Calculations on a 2D form of BiSbTe3 in R3m, no. 160 (3 ML) with rev-vdW-DF2 (remark: doubtful) yield an ionization potential of 5.00 eV.
With PET-OMat-S (machine-learned potential), we obtain for a neutral Al-on-As antisite (Al_As) (next to 1 Ga and 3 In) in In2GaAlAs4 in R3m, no. 160 (32 atoms per supercell, pure elements as reference) a formation energy of 2.02 eV.
With PBE+D3(BJ), we obtain for the LiZn (110) surface in Pm-3m, no. 221 (film thickness 6.4 Å) a work function of 3.61 eV.
With PBE, we obtain for a 2D form of MoW3Se6Te2 a hole mass (harmonic mean over directions) of 0.488 m_e.
Calculations on Ga replacing B (Ga_B) (next to 1 N) in B2NP in R3m, no. 160 (1 in every 26 substituted) with PBEsol yield a substitution energy of 4.35 eV.
With r2SCAN, we obtain for Co9Ag2Cu in Pm, no. 6 a computed band gap of 0.00 eV.
Calculations on a neutral Mo-on-Te antisite (Mo_Te) (site 3 of 4) in WMo3Te8 in Pmm2, no. 25 (periodic cell with 24 atoms) with rev-vdW-DF2 yield a mean outward shift of the defect site's first shell of neighbours of -0.186 Å and a largest shift of a host atom of 0.199 Å.
Calculations on BaSrTi2O6 in Fm-3m with PBE+U (remark: doubtful: the cell and its end members may not have kept one structure) yield an energy of mixing from SrTiO3 and BaTiO3 in the Pm-3m structure of 6.868 meV/atom.
Calculations on Si substituting for P in BaSnP2O8 in C2/m (12.5% Si) with AM05 yield a net spin moment of the cell of 0.991 μB and a largest spin moment on one atom of 0.436 μB.
In the lab, undoped TiO2 (anatase, I41/amd) shows a band gap of 3.3 eV. Calculations on Br replacing O (Br_O) in TiO2 in P6222, no. 180 (with 5.56% bromine) with r2SCAN yield a computed widest gap near the Fermi level of 3.657 eV and a computed gap between filled and empty levels of 0.105 eV.
With PBE, we obtain for Ga replacing Pb (Ga_Pb) in PdPb2 in I4/mcm, no. 140 (1 in every 16 substituted) a density of states within about 0.4 eV of the Fermi level of 0.496 states/eV per atom.
Calculations on a 2D form of Sb4Se5S with LDA yield a formation energy of -0.20 eV/atom.